DFT results

According to HSE06 on a learned potential's paths, Cu migration by the vacancy mechanism in 2H-YCuO2 (P63/mmc) (charge: 1, path: the easiest) has an E<sub>m</sub> of 1.57 eV.
At the r2SCAN level, the (111) surface of Ca2BiPtO6 (P21/c) (ending in O over 3 O, O and Ca) shows an electron work function of 5.28 eV.
At the r2SCAN level, monoclinic MgZn<sub>3</sub>O<sub>4</sub>(10-1) (Cm, no. 8) (terminated by MgZnO<sub>2</sub> over Zn<sub>2</sub>O<sub>2</sub> and, on the other side, terminated by Zn<sub>2</sub>O<sub>2</sub> over MgZnO<sub>2</sub>) shows a mean specific surface energy of 1.21 J m-2, an E − E<sub>VBM</sub> of occupied surface states of 0.36 eV and an average of the principal surface stresses (mean of both faces, tension positive) of -1.3 N/m.
According to r2SCAN with HSE06 band edges, Sc-site vanadium in orthorhombic ScTaO<sub>4</sub> (Pnc2, no. 30) (at the defect's most favorable μ limit) (remark: further charges may be stable) has an energy of defect formation with the Fermi level at the gap centre of -0.04 eV.
At the r2SCAN with HSE06 band edges level, an interstitial H atom (H<sub>i</sub>) in alpha-Sr<sub>3</sub>(PO<sub>4</sub>)<sub>2</sub> (at the defect's most favorable μ limit) shows an energy of defect formation with the Fermi level at the gap centre of 1.69 eV.
At the HSE06 level, a missing Te atom (V<sub>Te</sub>) in cubic ZnTe (F-43m, no. 216) (remark: v_Te can rearrange into a lower defect) shows a metastable (2+/1+) thermodynamic transition level above the valence band edge of 1.56 eV, a metastable (2+/1+) thermodynamic transition level below the conduction band edge of 0.67 eV, a metastable (1+/0) thermodynamic transition level above the valence band edge of 0.57 eV and a metastable (1+/0) thermodynamic transition level below the conduction band edge of 1.67 eV.
According to HSE06, monoclinic Sr<sub>2</sub>SnGeTe<sub>4</sub>(10-1) (P2/m, no. 10) (terminated by Te over SrSn, from the bulk band edges) has an E<sub>vac</sub> − E<sub>VBM</sub> of 4.22 eV.
At the r2SCAN with HSE06 band edges level, a missing Ag atom (V<sub>Ag</sub>) in tetragonal Ag<sub>2</sub>HgGeS<sub>4</sub> (I-42m, no. 121) (at the defect's most favorable μ limit) (remark: further charges may be stable) shows an energy of defect formation with the Fermi level at the gap centre of 0.38 eV.
According to r2SCAN+rVV10 with HSE06 band edges, a missing O atom (V<sub>O</sub>) in monoclinic Tl<sub>2</sub>TeO<sub>3</sub> (P2<sub>1</sub>/c, no. 14) (Wyckoff position 4e (0.41, 0.7, 0.3), at the chemical potential limit most favorable to the defect) (remark: further charges may be stable) has an energy of defect formation with the Fermi level at the gap centre of 1.00 eV.
At the r2SCAN level, the (10-10) surface of NiAs-type AlAs (P63/mmc) (ending in As over 2 Al) shows a Δz of surface As (positive away from the slab center) of 0.34 Å.
According to r2SCAN, hexagonal Mg<sub>3</sub>Ir(10-11) (P6<sub>3</sub>cm, no. 185) (terminated by MgIr over 2 Mg and, on the other side, terminated by Ir over 2 Mg) has a mean specific surface energy of 1.26 J m-2 and an average of the principal surface stresses (mean of both faces, tension positive) of 0.7 N/m.
At the r2SCAN level, hexagonal Zr<sub>3</sub>Ti<sub>3</sub>SiAs<sub>2</sub>(0001) (P-62m, no. 189) (terminated by Zr<sub>3</sub>Si over Ti<sub>3</sub>As<sub>2</sub> and, on the other side, terminated by Ti<sub>3</sub>As<sub>2</sub> over Zr<sub>3</sub>Si) shows a mean specific surface energy of 2.16 J m-2 and an average of the principal surface stresses (mean of both faces, tension positive) of 2.3 N/m.
At the HSE06 level, an interstitial Li atom (Li<sub>i</sub>) in 15R-SiC (R3m, no. 160) shows a (1+/0) thermodynamic transition level above the valence band edge of 2.81 eV and a (1+/0) thermodynamic transition level below the conduction band edge of 0.05 eV.
According to r2SCAN with HSE06 band edges, a Cu self-interstitial (Cu<sub>i</sub>) in orthorhombic Cu<sub>2</sub>SiS<sub>3</sub> (Cmc2<sub>1</sub>, no. 36) has a (1+/1−) thermodynamic transition level above the valence band edge of 1.55 eV and a (1+/1−) thermodynamic transition level below the conduction band edge of 0.84 eV.
According to r2SCAN with HSE06 band edges, an O self-interstitial (O<sub>i</sub>) in orthorhombic MgSe<sub>2</sub>O<sub>5</sub> (Pbcn, no. 60) (at the defect's most favorable μ limit) (remark: further charges may be stable) has an E<sub>form</sub> at the VBM (q = 0) of 2.73 eV, an E<sub>form</sub> at the VBM (q = -1) of 4.73 eV and an E<sub>form</sub> at the VBM (q = -2) of 7.16 eV.
At the r2SCAN level, monoclinic La<sub>2</sub>Fe<sub>2</sub>Si<sub>2</sub>C(100) (C2/m, no. 12) (terminated by La over C) shows an electron work function of 2.44 eV.
According to r2SCAN+rVV10 with HSE06 band edges, a missing Te atom (V<sub>Te</sub>) in monoclinic Ag<sub>2</sub>SiTe<sub>3</sub> (Cc, no. 9) (Wyckoff position 4a (0.39, 0.42, 0.11)) has a zero-phonon energy for hole capture at a centre of charge -1 of 0.95 eV, a reorganisation energy λ for hole capture by a centre of charge -1 of 0.14 eV, a mean energy of the phonons coupled to hole capture by a centre of charge -1 of 16 meV, a lower bound to the Huang-Rhys S factor for hole capture at a centre in charge state -1 of 8.5, a classical activation barrier to radiationless hole capture at a centre of charge -1 of 1.19 eV and a PL peak position for radiative hole capture by the -1 charge state of 0.81 eV.
At the r2SCAN level, the (100) surface of SrPtZn (Pnma) (ending in Sr over Zn) shows an electron work function of 2.27 eV.
According to HSE06, a Ga–N defect pair (Ga<sub>Sn</sub>–N<sub>O</sub>) in rutile SnO<sub>2</sub> (P4<sub>2</sub>/mnm, no. 136) (remark: Ga_Sn–N_O(+4) may not be converged; Ga_Sn–N_O(+3) has rearranged away from the named sites) has a (4+/3+) thermodynamic transition level above the valence band edge of 1.27 eV and a (4+/3+) thermodynamic transition level below the conduction band edge of 1.57 eV.
At the r2SCAN with HSE06 band edges level, Cd on Li's site in LiH (Fm-3m) (in the growth that favours it most) (remark: further charges may be stable) shows an E<sub>form</sub> at the VBM (q = +1) of -0.32 eV and an E<sub>form</sub> at the VBM (q = -1) of 7.35 eV.
At the r2SCAN with HSE06 band edges level, C on P's site in CuPt-ordered InGaP2 (R3m) (site 3a at 0 0 0.62, in the growth that favours it most) shows an E<sub>form</sub> at the VBM (q = 0) of 2.43 eV and an E<sub>form</sub> at the VBM (q = -1) of 2.47 eV.
At the r2SCAN+rVV10 with HSE06 band edges level, Mg-site Li (Li<sub>Mg</sub>) in monoclinic Mg<sub>3</sub>Se<sub>2</sub>S (Cc, no. 9) (Wyckoff position 4a (0.02, 0.42, 0.01)) (remark: further charges may be stable) shows a (0/1−) thermodynamic transition level above the valence band edge of 1.33 eV and a (0/1−) thermodynamic transition level below the conduction band edge of 2.52 eV.
At the r2SCAN with HSE06 band edges level, a S self-interstitial (S<sub>i</sub>) in orthorhombic CdBeS<sub>2</sub> (Pna2<sub>1</sub>, no. 33) shows a no. of unpaired electrons for defect charge +2 of 0.00, a no. of unpaired electrons for defect charge +1 of 1, a no. of unpaired electrons for defect charge 0 of 0.00 and a no. of unpaired electrons for defect charge -2 of 0.00.
According to r2SCAN, a neutral Mg vacancy in Ba2Mg3AgGe4 (P-4m2) (site 2g at 0 0.5 0.63, Mg-rich) has an unrelaxed defect formation energy of 1.62 eV and a total magnetic moment change ΔM of 0.0 μB.